[r²SCAN+rVV10] TcRb2Cl5F [I4mm]: effective mass of electrons in the (001) plane = 20 mₑ